Calculated properties

Formula	Symmetry	Theory	E_f [eV atom⁻¹]
AgAu10Sb2Zn	I4/mmm	PBEsol	0.00